First-principles data

* CsTlBr3 [R-3]: r2SCAN+rVV10 formation energy -1.28 eV per atom
* Rb2PbInCl5 [Cmc21]: r2SCAN+rVV10 formation energy -1.70 eV per atom
* Sc2FeC2 [Pnma]: DFT-r2SCAN formation energy -0.41 eV per atom
* C18H12ClN2O2Rh [P-1]: r2SCAN+rVV10 formation energy -0.05 eV per atom
* Gd2Re2C3 [C2/m]: DFT-r2SCAN formation energy -0.37 eV per atom
* YPu2F8 [C2/m]: r2SCAN+U formation energy -4.08 eV per atom
* Sr3CaZn [C2/m]: DFT-r2SCAN formation energy -0.05 eV per atom
* Tl2Ag2ThS4 [C2/m]: r2SCAN+rVV10 formation energy -0.97 eV per atom
* Ca2Ir3Al [P63/mmc]: DFT-r2SCAN formation energy -0.65 eV per atom
* FeCoSn2 [P2/m]: DFT-r2SCAN formation energy 0.07 eV per atom
* Sr2YPdO6 [Fm-3m]: DFT-r2SCAN formation energy -2.33 eV per atom
* AgAm5S8 [I-4]: DFT-r2SCAN formation energy -1.78 eV per atom